First-principles data

We ran r2SCAN+rVV10 on P-62m Pd2Si(11-21) on R-3m Ba3As2O8(0001) (remark: this method failed a lab check: work of separation) and found that its work of interfacial separation is 0.61 J m⁻².
We ran r2SCAN+rVV10 on the MgMoN$_2$(10$\bar{1}$2)/rhombohedral BaTiO$_3$(11$\bar{2}$0) interface and found that its work of interfacial separation is 1.50 J m⁻², its shortest interatomic distance across the interface is 1.93 Å and its interface dipole Δ is 0.87 eV.